r²SCAN run on ScPd9Zn2 [No. 123] finished: mean Bader basin volume (Sc) = 9.7 Å³, mean Bader basin volume (Pd) = 16.3 Å³, mean Bader basin volume (Zn) = 11.3 Å³
r²SCAN+U run on SrMn(CO3)2 [R-3] finished: hole mass (in the ab plane) = 11 m_e
r²SCAN+rVV10 run on CsScPuBr6 [C2] finished: net magnetic moment = 0.67 μB/atom
r²SCAN run on Zr2Ti [No. 63] finished: width of hyperbolic range = 0.00 eV, mean interband ε2 from 800 to 2500 nm = 57
r²SCAN+rVV10 run on C20H18N4 [No. 2] finished: bulk modulus = 14 GPa
r²SCAN run on CaCu2 [No. 12] finished: mean Bader basin volume (Ca) = 14.9 Å³, mean Bader basin volume (Cu) = 21.4 Å³
r²SCAN run on Ti3Te [Pm-3m] finished: absorption of a small sphere in water (400 to 700 nm) = 17 μm²/μm³, absorption of a small sphere in water (700 to 1350 nm) = 4.7 μm²/μm³
r²SCAN run on Na2U2SiO8F2 [No. 141] finished: electrons per atom (filled shells, O 2p) = 4.7, band centre from the valence band top (filled shells, O 2p) = -2.28 eV, electrons per atom (filled shells, F 2p) = 5.6, band centre from the valence band top (filled shells, F 2p) = -2.81 eV